Calculated properties

Calculations on rutile VO2 (spins up-down-up-down) with LDA (VWN) yield an energy relative to the ferromagnetically initialized solution of 21.73 meV per V atom. With DFT (PBEsol), we obtain for Ni3Ga in I4/mmm (+1.5% uniaxial strain along [110]) an average Fermi velocity of 1.821 10⁵ m/s, an E(ε) − E(0) of 0.956 meV/atom and a uniaxial normal stress (compression negative) of 2.137 GPa. Calculations on Sr2ZrPt3Sb4 in P-4m2 with DFT (PBEsol) (remark: without LO-TO splitting) yield a highest-frequency Γ mode without LO–TO splitting of 220 cm^-1. Calculations on RbBrF in I4/mmm with hybrid DFT (HSE06) yield a calculated direct band gap of 3.767 eV and a hole conductivity effective mass (directional harmonic mean) of 2.205 mₑ.